When the equilibrium in water between reactants [TaO(OH)4(H2O)]⁻ + H4SiO4 and products [TaO(H3SiO4)(OH)3(H2O)]⁻ + H2O (ligand, in any protonation state: silicate) is calculated with ωB97M-V/SMD//B3LYP-D4 with 12 explicit outer waters (remark: not checked against measurements, and ωB97M-V/SMD's mean absolute error on binding constants is 1.8 log units), the base-10 logarithm of the equilibrium constant at 25 °C is 3.9 and the standard reaction free energy ΔG° at 25 °C is -22.1 kJ/mol.
We ran PBE0-D3(BJ)/SMD//B3LYP-D4 with 12 explicit outer waters on the aqueous equilibrium [Ge(OH)5]⁻ + C6H8O7 ⇌ [Ge(C6H5O7)(OH)2(H2O)]⁻ + 2 H2O (ligand, in any protonation state: citrate) (remark: not checked against measurements, and ωB97M-V/SMD's mean absolute error on binding constants is 1.8 log units) and found that its base-10 logarithm of the equilibrium constant at 25 °C is 13.3.
When the complexation of aqueous [TaO(OH)3(H2O)2] by NH2OH to form [Ta(NH2O)(OH)4(H2O)] with loss of H2O (ligand, in any protonation state: hydroxylamine) is calculated with PBE0-D3(BJ)/SMD//B3LYP-D4 with no outer waters (remark: not checked against measurements, and ωB97M-V/SMD's mean absolute error on binding constants is 8.1 log units), the base-10 logarithm of the equilibrium constant at 25 °C is 6.8.
We ran r2SCAN-D4/SMD//B3LYP-D4 with 12 explicit outer waters on the complexation of aqueous [Ge(HO2)(OH)3(H2O)] by H2O2 to form [Ge(HO2)2(OH)2(H2O)] with loss of H2O (ligand, in any protonation state: peroxide) (remark: not checked against measurements, and ωB97M-V/SMD's mean absolute error on binding constants is 1.8 log units) and found that its base-10 logarithm of the equilibrium constant at 25 °C is -3.2.
We ran DLPNO-CCSD(T)/CBS//B3LYP-D4 plus ωB97M-V/SMD solvation with no outer waters on the complexation of aqueous [Si(C2H3O2)(OH)3] by C2H4O2 to form [Si(C2H3O2)2(OH)2] with loss of H2O (ligand, in any protonation state: acetate) (remark: not checked against measurements, and ωB97M-V/SMD's mean absolute error on binding constants is 8.1 log units) and found that its base-10 logarithm of the equilibrium constant at 25 °C is -4.7.
We ran LC-ωPBE-D3(BJ)/SMD//B3LYP-D4 with no outer waters on [WO2(OH)2(H2O)2](aq) + C2H5NO2 ⇌ [WO2(C2H4NO2)(OH)(H2O)](aq) + 2 H2O (ligand, in any protonation state: glycinate) (remark: not checked against measurements, and ωB97M-V/SMD's mean absolute error on binding constants is 8.1 log units) and found that its base-10 logarithm of the equilibrium constant at 25 °C is 5.1.
When the aqueous conversion of Hf(OH)4(H2O)2, H2NSO3⁻ and H⁺ into Hf(H2NSO3)(OH)3(H2O)2 plus H2O (ligand, in any protonation state: sulfamate) is calculated with PBE0-D3(BJ)/SMD//B3LYP-D4 with no outer waters and a literature proton hydration energy (remark: not checked against measurements, and ωB97M-V/SMD's mean absolute error on binding constants is 8.1 log units), the base-10 logarithm of the equilibrium constant at 25 °C is 8.1.
When the complexation of aqueous [VO(OH)3] by HF to form [VOF(OH)2] with loss of H2O is calculated with PBE0-D3(BJ)/SMD//B3LYP-D4 with no outer waters (remark: not checked against measurements, and ωB97M-V/SMD's mean absolute error on binding constants is 8.1 log units), the base-10 logarithm of the equilibrium constant at 25 °C is 4.4.